{"formula": "silicon (Si)", "case": "substitutional Ga impurity complexed with Mn at an interstitial site (Ga(Si)–Mnᵢ), charge +1, spin 5/2, about C3v symmetry, nucleus: Si with 4 Si at 2.36 to 2.42 Å and 1 Mn at 2.82 Å, 2.82 Å from the atom with the most spin, mean of 3 alike", "xc": "r2SCAN on HSE06 geometries", "remark": "the isotropic part lacks core polarization", "isotropic ²⁹Si hyperfine coupling a [MHz]": -4.89, "axial ²⁹Si hyperfine coupling b (A∥ = a + 2b) [MHz]": -1.00}
{"formula": "4H-silicon carbide", "sg": "P6₃mc", "case": "antisite Si on the C sublattice complexed with a Ti substitutional on Si (Si(C)–Ti(Si)), 4H polytype, charge +1, spin 1/2, on the quasi-cubic site of C and the quasi-cubic site of Si, about C3v symmetry, nucleus: Si with 3 Si at 2.19 to 2.20 Å and 1 Ti at 2.49 Å, part of the defect and with the most spin", "xc": "r2SCAN on HSE06 geometries", "remark": "the isotropic part lacks core polarization", "isotropic ²⁹Si hyperfine coupling a [MHz]": -135, "axial ²⁹Si hyperfine coupling b (A∥ = a + 2b) [MHz]": -50.4}
{"formula": "disilicon dinitride oxide (Si₂N₂O)", "sg": "Cmc2₁", "case": "Mn substitutional on Si (Mn(Si)), charge +1, spin 1, about C1 symmetry, nucleus: Si with 1 O at 1.61 Å and 3 N at 1.71 to 1.76 Å, 3.12 Å from the atom with the most spin", "xc": "HSE06 hybrid DFT", "remark": "the isotropic part lacks core polarization", "isotropic ²⁹Si hyperfine coupling a [MHz]": -6.61, "axial ²⁹Si hyperfine coupling b (A∥ = a + 2b) [MHz]": -0.94}
{"formula": "hafnium silicate (HfSiO₄)", "sg": "I4₁/amd", "case": "F substitutional on O complexed with a P substitutional on Si (F(O)–P(Si)), charge +1, spin 1/2, about Cs symmetry, nucleus: Si with 4 O at 1.62 to 1.65 Å, 2.71 Å from the atom with the most spin", "xc": "DD-PBE0 on HSE06 geometries", "remark": "this charge is never the stable one; the isotropic part lacks core polarization", "isotropic ²⁹Si hyperfine coupling a [MHz]": 17.3, "axial ²⁹Si hyperfine coupling b (A∥ = a + 2b) [MHz]": -1.02}
{"formula": "β-silicon nitride", "sg": "P6₃/m", "case": "Bi substitutional on Si (Bi(Si)), charge 0, spin 1/2, about Cs symmetry, nucleus: Si with 4 N at 1.69 to 1.76 Å, 3.97 Å from the atom with the most spin", "xc": "HSE06 hybrid DFT", "remark": "this charge is never the stable one; the isotropic part lacks core polarization", "isotropic ²⁹Si hyperfine coupling a [MHz]": 5.18, "axial ²⁹Si hyperfine coupling b (A∥ = a + 2b) [MHz]": -0.88}
{"formula": "alpha-quartz silica", "case": "S substitutional on O complexed with an O vacancy (S(O)–V(O)), charge -1, spin 1/2, about C1 symmetry, nucleus: Si with 2 O at 1.66 to 1.69 Å, 1 S at 2.15 Å and 1 Si at 2.37 Å, with the most spin", "xc": "DD-PBE0 on HSE06 geometries", "remark": "a lower, rearranged state exists; the isotropic part lacks core polarization", "isotropic ²⁹Si hyperfine coupling a [MHz]": -600, "axial ²⁹Si hyperfine coupling b (A∥ = a + 2b) [MHz]": -27.6}
{"formula": "zinc-blende GeSi", "case": "Tc substitutional on Si (Tc(Si)), an ordered alloy, charge 0, spin 1/2, about D2d symmetry, nucleus: Si with 4 Ge at 2.40 to 2.41 Å, 3.93 Å from the atom with the most spin, mean of 8 alike", "xc": "PBEsol on HSE06 geometries", "remark": "another electronic state than HSE06's; not a gapped ground state in this method; the isotropic part lacks core polarization", "isotropic ²⁹Si hyperfine coupling a [MHz]": -0.46, "axial ²⁹Si hyperfine coupling b (A∥ = a + 2b) [MHz]": -0.16}
{"formula": "gallium nitride (GaN)", "case": "Mn substitutional on Ga complexed with a Si substitutional on Ga (Mn(Ga)–Si(Ga)), charge +1, spin 2, about Cs symmetry, nucleus: Si with 4 N at 1.75 to 1.79 Å, part of the defect, 3.2 Å from the atom with the most spin", "xc": "DD-PBE0 on HSE06 geometries", "remark": "the isotropic part lacks core polarization", "isotropic ²⁹Si hyperfine coupling a [MHz]": -3.02, "axial ²⁹Si hyperfine coupling b (A∥ = a + 2b) [MHz]": -0.45}
{"formula": "sapphire (alumina)", "case": "C substitutional on O complexed with a Si substitutional on Al (C(O)–Si(Al)), charge +2, spin 1/2, about C1 symmetry, nucleus: Si with 5 O at 1.78 to 1.92 Å and 1 C at 1.87 Å, part of the defect, 1.87 Å from the atom with the most spin", "xc": "HSE06 hybrid DFT", "remark": "the isotropic part lacks core polarization", "isotropic ²⁹Si hyperfine coupling a [MHz]": 40.9, "axial ²⁹Si hyperfine coupling b (A∥ = a + 2b) [MHz]": 0.72}
{"formula": "m-hafnium oxide", "case": "Si substitutional on Hf complexed with Cu at an interstitial site (Si(Hf)–Cuᵢ), charge 0, spin 1/2, about C1 symmetry, nucleus: Si with 3 O at 1.64 to 1.67 Å, 1 Cu at 2.16 Å and 1 Hf at 2.85 Å, part of the defect, 2.16 Å from the atom with the most spin", "xc": "DD-PBE0 on HSE06 geometries", "remark": "the isotropic part lacks core polarization", "isotropic ²⁹Si hyperfine coupling a [MHz]": -798, "axial ²⁹Si hyperfine coupling b (A∥ = a + 2b) [MHz]": -33.9}
{"formula": "h-BN", "sg": "P63/mmc", "case": "Be on B's site next to Si on B's site, at the measured lattice, charge +1, spin 1/2, about C1 symmetry, nucleus: Si with 4 N at 1.63 to 1.99 Å, part of the defect, 4.06 Å from the atom with the most spin", "xc": "DD-PBE0 on HSE06 geometries", "remark": "the isotropic part lacks core polarization", "isotropic ²⁹Si hyperfine coupling a [MHz]": 1.72, "axial ²⁹Si hyperfine coupling b (A∥ = a + 2b) [MHz]": -0.21}
{"formula": "aluminum nitride (AlN)", "case": "Be substitutional on Al complexed with a Si substitutional on Al (Be(Al)–Si(Al)), charge +1, spin 1/2, about Cs symmetry, nucleus: Si with 4 N at 1.77 to 1.78 Å, part of the defect, 4.97 Å from the atom with the most spin", "xc": "PBEsol on HSE06 geometries", "remark": "the isotropic part lacks core polarization", "isotropic ²⁹Si hyperfine coupling a [MHz]": -0.27, "axial ²⁹Si hyperfine coupling b (A∥ = a + 2b) [MHz]": -0.35}
{"formula": "ZrSiO4", "sg": "I41/amd", "case": "P on Si's site next to a vacancy of O, charge 0, spin 1/2, about Cs symmetry, nucleus: Si with 4 O at 1.62 to 1.63 Å, 7.3 Å from the atom with the most spin", "xc": "DD-PBE0 on HSE06 geometries", "remark": "the isotropic part lacks core polarization", "isotropic ²⁹Si hyperfine coupling a [MHz]": -6.85, "axial ²⁹Si hyperfine coupling b (A∥ = a + 2b) [MHz]": -0.44}